Langmuir–Hinshelwood step Ni(tmeda)Cl2* + Al* → Ni(tmeda)Cl* + AlCl* on Ni(111), tmeda: tetramethylethylenediamine; r2SCAN+rVV10//rev-vdW-DF2 (remark: the same calculation in rev-vdW-DF2 missed its lab check; no saddle was found on the path; further bonds break past the saddle); ΔE_max of the proposed path vs. separately adsorbed reactants: 0.08 eV
OH-terminated amorphous InGaZnO4 (6.9 OH nm⁻²), C atom (in C8H23N2Si; bonded to 2 H, N and C; one of 4 alike) of reacted SiH2(NEt2)2 (turned into C8H23N2Si (with H from the slab, on Ga and O)), adsorbed at an areal density of 0.43/nm²; r2SCAN on r2SCAN+rVV10 geometries (remark: one small patch, and a learned potential made the glass; the surface is metastable, as it has a lower form; other products may be lower); net Bader charge of the carbon atom in the ground state: 0.30 e; atoms-in-molecules (AIM) charge on C with the core vacancy present and its charge counted: -0.77 e; increase in the adsorbate's Bader electron population with the core hole (an overestimate of the charge transfer): 0.10; range of initial-state C 1s core-level shifts among like atoms (max − min): 0.16 eV
gaseous GeMe3(OiPr), name: isopropoxytrimethylgermane; binary-encounter-Bethe (BEB) theory on G0W0 levels//ωB97X-D3(BJ) (remark: not checked against measurements); electron-impact total ionization cross section (TICS) at 10 eV: 0.0522 Å²; electron-impact total ionization cross section (TICS) at 12 eV: 0.647 Å²; electron-impact total ionization cross section (TICS) at 15 eV: 2.76 Å²; electron-impact total ionization cross section (TICS) at 20 eV: 8.32 Å²; electron-impact total ionization cross section (TICS) at 30 eV: 16.2 Å²; electron-impact total ionization cross section (TICS) at 50 eV: 22.6 Å²
Al(C2H5)3 adsorbed on Al-terminated γ-TiAl(110) precovered with 8.8 Cl per nm², 1.37 nm² cell; rev-vdW-DF2 (remark: the surface itself rearranges; the layer rearranges into a lower form than its reference; an adsorbed state may be short-lived; the search may have missed a lower arrangement of the layer; may include a further rebuilding of the surface; the layer is metastable); maximum Al–C bond distance in the adsorbate: 2.00 Å; intra-adsorbate C–C bond length: 1.54 Å
monoclinic HfO2 (P21/c), Pd on Hf's site, charge -1, spin 1/2, about C1 symmetry, nucleus: O with 3 Hf at 2.14 to 2.29 Å and 1 Pd at 2.19 Å, 2.19 Å from the atom with the most spin; DD-PBE0 on HSE06 geometries; ¹⁷O isotropic hyperfine coupling constant: -11.6 MHz; ¹⁷O dipolar hyperfine coupling T (A∥ = a_iso + 2T): -2.52 MHz; CQ(¹⁷O): -3.27 MHz; site spin magnetisation (Voronoi-cell integration): 0.011 electrons
reaction Si3H8* → SiH3SiHSiH3* + H* on Si-terminated tetragonal MoSi2(112) precovered with 3.6 (Cp) per nm², A = 1.65 nm²; harmonic transition-state theory on optB88-vdW//rev-vdW-DF2 (remark: the same calculation in rev-vdW-DF2 missed its lab check on clean surfaces' barriers; the layer rearranges into a higher form than its reference, and a lower one may exist; the barrier may be too high, as the path starts above the reactants' lowest state; the search may have missed a lower arrangement of the layer); log10 of the reverse rate constant in s⁻¹ at 300 °C, per site at unit coverages: 4.2
amorphous oxide with a metal composition of In:Ga:Zn = 5:1:6, O atom (bonded to 4 Zn at 1.89 to 2.04 Å), defect-free, melt-quenched sample 7; HSE06 on r2SCAN geometries (remark: such values missed their lab check; a learned potential made the glass); C_Q (e²qQ/h) of ¹⁷O: 1.76 MHz
aqueous-phase attack of H2O on the oxide of SiGe (modeled by the Ge(OH)3-OSiH3 cluster) with rupture of the Ge–O bond, cluster-continuum, 1 added explicit waters, pure H2O, addition–elimination via an adduct; DLPNO-CCSD(T)/CBS//B3LYP-D4 plus ωB97M-V/SMD solvation (remark: this method missed its lab check); G(reactant complex) − G(separated reactants) at 25 °C: 18.5 kJ/mol; Gibbs free energy of the intermediate (adduct) relative to the separated reactants at 25 °C: 42.5 kJ/mol; Gibbs energy change from the separated reactants to transition state 2 (Ge–O bond scission accompanied by 2 hydrogen transfers) at 25 °C: 97.8 kJ/mol; ΔGPC relative to isolated reactants (T = 25 °C): 29.5 kJ/mol
Hf2Si2O5N2 in the amorphous state, reaction Si-O + NH3 → Si-NH2 + H-O of one molecule with one Si-O bond, average of 3 typical bonds; rev-vdW-DF2 on r2SCAN+rVV10 geometries (remark: barely checked against measurements; a learned potential made the glass; probably about 0.2 eV too low, to judge by coupled cluster on molecules; the search is unsure in glasses with a metal; a higher saddle may lie on the way; at some sites a higher saddle may lie on the way; at some sites it includes a lasting rearrangement of the glass); reaction barrier measured from the free molecule and the empty glass: 2.90 eV
excess carbon atom in a-Al60Ti40, in one cell, at the highest saddle of the easiest endless path, with nearby atoms Al 1.94, Ti 2.01, Ti 2.01, Ti 2.07, Al 2.13 Å away; DFT-r2SCAN (remark: a learned potential made the glass); Bader charge QB of carbon: -2.37 e; rough estimate of the partial volume of carbon: 10.0 Å3; change in the cell's magnetic moment on adding C: 0.13 μ_B; displacement of the most displaced host atom (Al): 0.47 Å
indium zinc oxide (amorphous, 5 In per 1 Zn), In atom (bonded to 6 O; to 5 O without the defect; 2.80 Å from the defect) at interstitial H (charge +1; as a hydroxyl; nearest metals Zn at 2.5 Å, Zn at 2.5 Å, In at 2.7 Å, In at 2.7 Å and In at 2.8 Å); HSE06 on r2SCAN geometries (remark: such values missed their lab check, which had only other elements; a learned potential made the glass); QCC C_Q for In-115: 186 MHz
Pb at the coincidence interface of Mo(001) with TiN(001), most stable site, one solute atom per 0.79 nm², matched at 8:9 surface cells, rotated by 45°, TiN strained by -0.7% and -0.7%; DFT-r2SCAN (remark: an idealized interface, with no sites tried inside the TiN); shortest Pb–Ti interatomic distance involving the solute: 2.77 Å; shortest Pb–Mo interatomic distance involving the solute: 2.81 Å; shortest Pb–N interatomic distance involving the solute: 3.31 Å; q_Bader of the Pb solute: -0.56 e; site volume of the Pb solute from Voronoi tessellation: 18.1 Å3